crystal  space group  theory  longitudinal speed of sound in a polycrystal [km/s]  transverse speed of sound in a polycrystal [km/s]  elastic Debye temperature [K]
Na6MnCl8  Fm-3m  PET-OMat-S (machine-learned potential)  4.152  2.367  270.7
Al4In4Sb7As  Fmm2  PET-OMAD-S (machine-learned potential)  3.951  2.159  228.6